Q: What does PBE0 give for Zn7HgSe7Te (P3m1) (-1% uniaxial strain along [0001])?
A: The calculated band gap is 1.85 eV.

Task: estimate the HSE06 result for tetragonal CdSiN2 (I-42d) ((001) plane strained biaxially by +2.4%).
Answer: calculated band gap 2.96 eV

Task: estimate the r2SCAN+rVV10+SOC result for ZnPb4S3Se2 (I4/mmm).
Answer: calculated smallest direct gap 0.888 eV

Task: estimate the r²SCAN result for LiCd2GaSe3S (P1).
Answer: electron effective mass 0.19 electron masses